Computed values

r2SCAN+rVV10 run on HfTaHg5Te (space group No. 129) finished: calculated E_gap = 0.0 eV
GW (G0W0@r2SCAN) run on MoS2 (space group P-6m2), start: r²SCAN finished: calculated E_gap = 1.7 eV
HSE06 run on TlSn2Cl5 (space group I4/mcm) finished: calculated E_gap = 3.8 eV
rev-vdW-DF2 run on PdP2Br4 (space group No. 71) finished: calculated E_gap = 0.3 eV
r²SCAN run on CsHS (cesium bisulfide) (space group No. 129) finished: calculated E_gap = 3.3 eV
r²SCAN run on Mg2AuAl3 (space group No. 63) finished: calculated E_gap = 0.0 eV
r²SCAN run on CdCN2 (cadmium carbodiimide) (space group No. 194) finished: calculated E_gap = 2.6 eV
DD-RSH-CAM with spin-orbit coupling run on ordered Mg0.5Zn0.5GeAs2 (space group No. 82) finished: calculated E_gap = 1.3 eV
G0W0 with spin-orbit coupling run on SnIF (space group No. 40) finished: calculated E_gap = 3.5 eV
HSE06 run on NaAgSe (space group P4/nmm) finished: calculated E_gap = 1.0 eV
r²SCAN run on Hg7Sb2OF14 (space group P1) finished: calculated E_gap = 2.3 eV
HSE06 run on CuHgSI (space group No. 33) finished: calculated E_gap = 1.8 eV
HSE06 run on BC2N (space group Amm2) finished: calculated E_gap = 1.6 eV [lab value: BC2N (phase not stated): band gap 2.0 eV]
r2SCAN+rVV10 run on ordered LiBr1.5Cl0.5O2 (space group No. 2) finished: calculated E_gap = 1.9 eV
HSE06 run on K3InF6 (space group No. 148) finished: calculated E_gap = 7.6 eV
HSE06 run on MoSe2 (molybdenum(IV) selenide) (space group No. 12) finished: calculated E_gap = 0.0 eV [lab value: MoSe2 (2H, P63/mmc): band gap 1.1 eV (bulk, indirect)]